gallium zinc oxide (amorphous, 5 Ga per 1 Zn), O atom (bonded to 2 Ga and 2 Zn; to 2 Ga and 1 Zn without the defect; 2.83 Å from the defect) at an O vacancy holding one H (charge -1; as H on metal; the missing O was bonded to 3 Ga; nearest metals Ga at 1.8 Å, Ga at 1.8 Å, Ga at 2.5 Å, Ga at 3.4 Å and Ga at 3.7 Å) by r2SCAN (remark: such values missed their lab check; a learned potential made the glass; metals trap two of the electrons; the sign means little, as η is near 1) => quadrupole coupling C_Q of ¹⁷O -3.03 MHz, field-gradient asymmetry η 0.98
gallium zinc oxide (amorphous, 1 Ga per 1 Zn), O atom (bonded to 1 Ga and 2 Zn; 2.86 Å from the defect) at interstitial H (charge -1; as H on metal; nearest metals Ga at 1.6 Å, Zn at 1.7 Å, Zn at 2.7 Å, Ga at 2.7 Å and Ga at 3.2 Å) by HSE06 on r²SCAN geometries (remark: such values missed their lab check; a learned potential made the glass; usually not the lowest form at this charge; includes a lasting rearrangement of the glass) => quadrupole coupling C_Q of ¹⁷O 5.00 MHz